{"compound": "K2Ca3Si3O10", "space_group": "P-1", "method": "r2SCAN meta-GGA", "elastic tensor component C45 [GPa]": -4.7, "elastic tensor component C46 [GPa]": -5.2, "elastic tensor component C56 [GPa]": -7.9}
{"compound": "Cs₃CeEr₂S₆", "space_group": "C2/m", "method": "r²SCAN+rVV10 shifted to the HSE06 gap", "remark": "4f levels left out", "absorption threshold for vertical transitions at α = 1 μm⁻¹ [eV]": 5.15, "calculated absorption onset energy minus bandgap [eV]": 2.36, "absorption threshold for vertical transitions at α = 10 μm⁻¹ [eV]": 5.26, "direct-transition absorption coefficient α(589 nm) [per μm]": 0.00, "ideal solar cell efficiency for a 0.5 μm thick absorber with direct absorption only [%]": 2.8}